{"compound": "low-density amorphous InGaZnO₄ (4.75 g/cm³)", "system": "O atom (of a hydroxyl; neighbours Zn at 2.09 Å (which has 4 O), Zn at 2.11 Å (4 O), In at 2.26 Å (6 O); H at 0.975 Å; 0.98 Å from the defect) at interstitial H (charge +1; as a hydroxyl; nearest metals Zn at 2.4 Å, In at 2.5 Å, Zn at 2.6 Å, Ga at 3.3 Å and Ga at 3.7 Å)", "method": "r²SCAN with a full core hole", "remark": "such values missed their lab check; a learned potential made the glass", "O K-edge onset energy relative to that of the same atom in the defect-free cell [eV]": 2.20, "shift of the intensity-weighted mean energy of the O K-edge absorption vs. the same atom with the defect absent [eV]": 0.61}